{"formula": "trigonal BiPRb2Sn2", "sg": "P3m1, No. 156", "xc": "hybrid DFT (HSE06)", "volume [Å³ per atom]": 36.2}